r2SCAN+rVV10 with HSE06 band edges predicts that a SrBi2O4(100)/cubic ZrO2(110) stack has a valence offset (film less substrate) of 0.19 eV and a conduction offset (film less substrate) of -1.27 eV. DFT (r2SCAN) gives a-HfO2 with a largely disordered AlSr overlayer, with 7 interfacial O atoms per nm² (remark: a learned potential made the glass; this method failed its lab check) an effective work function of 3.323 eV. DFT (r2SCAN) predicts that VPt2 deposited on Si(110) has an interface energy of -0.72 J/m². r2SCAN with HSE06 band edges predicts that FeCo2Ga deposited on Si(001) (remark: this method failed its lab check) has an electron barrier of 0.53 eV and a hole barrier of 0.59 eV. r2SCAN+rVV10 gives Pt6Si5(001) on an InSe(0001) (P-6m2) substrate a shortest distance across of 2.53 Å and an interface dipole of 0.72 eV. r2SCAN+rVV10 predicts that Fddd TiGe2(010) on R-3 MgPdF6(0001) has a shortest distance across of 1.80 Å and an interface dipole of -4.31 eV. DFT (r2SCAN) gives interfacial bismuth impurity on silicon lattice sites, MoSi2(110) on Si(001) (1.12×10¹⁴ per cm²) (remark: a nearly equal site gives another shift; an idealized interface; this method failed its lab check) a shift of the electron barrier (doped less clean) of -0.09 eV. r2SCAN+rVV10 gives WN(0001) on a Ca2Ta2O7(110) substrate (remark: this method failed a lab check: work of separation) a work of separation of 1.41 J/m². r2SCAN+rVV10 gives CoGe(001) on a ZrW2(100) substrate a work of separation of 5.09 J/m², a shortest distance across of 2.32 Å and a contact potential of 0.62 eV. r2SCAN+rVV10 predicts that TiIr3(100) on a tetragonal ZrO2(100) substrate has a shortest distance across of 1.99 Å and an interface dipole of 2.15 eV. r2SCAN+rVV10 gives LiPb(10-11) on a BP(110) substrate (remark: this method failed a lab check: work of separation) a work of separation of 1.18 J/m². r2SCAN+rVV10 with HSE06 band edges predicts that CdTe(110) covered by LuRh2(111) (remark: this method failed a lab check: a barrier's change between two metals on one substrate) has an electron barrier of -0.02 eV and a hole barrier of 1.31 eV. r2SCAN+rVV10 predicts that Pnma Ru2Si(001) on R-3 CaSnO3(10-14) has a shortest distance across of 1.68 Å and an interface dipole of 0.81 eV. r2SCAN+rVV10 predicts that Os(0001) on PtSi(111) (MnP structure) (remark: this method failed its lab check) has a work of separation of 3.45 J/m², a work of adhesion (at most twice the metal's surface energy) of 3.45 J/m² and a contact angle of 93 degrees. r2SCAN+rVV10 gives Ta2C(0001) on a ThNiSn(110) substrate (remark: this method failed a lab check: work of separation) a work of separation of 3.49 J/m². DFT (r2SCAN) gives a-Al2O3 with a Sr3Al overlayer (remark: a learned potential made the glass; this method failed a lab check: effective work function on HfO₂) an effective work function of 3.256 eV.